Calculated properties

Task: estimate the LDA result for tetragonal (P42/nmc) HfO2 with Si on 12.5% of the cation sites, the dopants occupying adjacent cation planes in turn, normal to the c axis of the polar phase (fully relaxed Hf28Si4O64 supercell) (remark: the same calculation in r2SCAN+rVV10 missed its lab check; the tetragonal cell is distorted, and is tetragonal only on average).
Answer: energy relative to the antipolar Pbca phase -119.2 meV per formula unit